hydrogenated amorphous carbon (a-C:H, 36 at.% H, C96H54 cell), one CO2 molecule, at one cell's bottleneck, centred 1.74 Å from the nearest atom of the undisturbed glass, closest contact C to H 1.78 Å
functional: rev-vdW-DF2 on r2SCAN+rVV10 geometries
remark: not checked against measurements; the glass is a bond-switching model; for the intact gas, which may also react with the glass
barrier to permeation (highest point of the easiest path through the glass, relative to the free gas): 2.29 eV
barrier to diffusion (highest point of the easiest path through the glass, relative to the lowest site): 2.66 eV

compacted amorphous SiO2, one Ne atom, at one cell's bottleneck, in a ring of 8 Si and 8 O atoms, centred 1.85 Å from the nearest atom of the undisturbed glass, closest contact Ne to O 2.28 Å
functional: rev-vdW-DF2 on r2SCAN+rVV10 geometries
remark: not checked against measurements; the glass is a bond-switching model
barrier to permeation (highest point of the easiest path through the glass, relative to the free gas): 1.07 eV
barrier to diffusion (highest point of the easiest path through the glass, relative to the lowest site): 1.17 eV

porous carbon-doped oxide (SiCOH) with a methyl-to-silicon ratio of 2:3 (Si27C18O45H54 supercell), one CO molecule, at one cell's bottleneck, centred 3.24 Å from the nearest atom of the undisturbed glass, closest contact C to H 2.95 Å
functional: r2SCAN on r2SCAN+rVV10 geometries
remark: not checked against measurements; the glass is a bond-switching model; what the saddle joins is unconfirmed; a lower path may be missing; the top is approximate, as no saddle converged
barrier to permeation (highest point of the easiest path through the glass, relative to the free gas): -0.04 eV
barrier to diffusion (highest point of the easiest path through the glass, relative to the lowest site): 0.05 eV

glassy Al2O3, one Ne atom, at one cell's bottleneck, in a ring of 5 Al and 5 O atoms, centred 1.81 Å from the nearest atom of the undisturbed glass, closest contact Ne to O 2.13 Å
functional: r2SCAN on r2SCAN+rVV10 geometries
remark: not checked against measurements; a learned potential made the glass; bonds of the glass change
barrier to permeation (highest point of the easiest path through the glass, relative to the free gas): 2.81 eV
barrier to diffusion (highest point of the easiest path through the glass, relative to the lowest site): 2.29 eV